DFT results

[DFT (LDA)] LaCo₂B₂ (No. 139), neutral La vacancy defect, 25-atom supercell, referenced to the pure elements (remark: doubtful: it includes the strain energy of another functional's geometry): formation energy = 3.98 eV
[DFT-HSE06] SrIr₂B₂ (No. 70), neutral B vacancy defect, 30-atom simulation cell: density of states within about 0.4 eV of the Fermi level = 0.179 states/eV per atom
[DFT-PBEsol] orthorhombic perovskite LaVO₃, (100)-oriented surface, 8.2 Å thick layer (remark: not the ground state): work function = 3.29 eV
[DFT-PBEsol] Zr₂IrP (No. 11), (001)-oriented surface, 7.1 Å thick layer: surface energy = 1.92 J/m²
[DFT-r2SCAN] InGa3B4As6Sb2 (P1): formation energy = 0.02 eV per atom
[N12-SX] CuBSe₂ (No. 33), (010)-oriented surface, 7.3 Å thick layer: ionization energy = 5.58 eV
[r2SCAN+SOC] Hf3ZrIn3 (P63/m), (0001) surface, 12.5 Å film: density of states within about 0.2 eV of the Fermi level = 0.834 states/eV per atom
[DFT-HSE06] infinite-layer SrCuO2 (P4/mmm), Cd substituting for Sr, 1 in 8: substitution energy = 4.32 eV